Simulation summary

anatase TiO2 (100) (bulk I41/amd, free-standing slab, 12 cation layers), clean surface; r²SCAN+rVV10 (remark: not checked against measurements; these methods wrongly put other TiO2 phases below rutile); total energy referenced to the bulk rutile structure (space group P42/mnm): 178.6 meV per cation; E_bulk(parent crystal) − E_bulk(rutile, P42/mnm): -4.3 meV per cation